## interstitial N near the interface of SiO2 on Si3N4, 1.1 Å into the amorphous SiO2 from interface 2, bonded to 1 N + 1 Si at charge +1, bonded to 3 Si at charge -3
TASK results
remark: one site in one model; one charge is only metastable; the same calculation in HSE06 missed its lab check
(0/-1) charge transition level above the VBM of amorphous Si3N4: -0.14 eV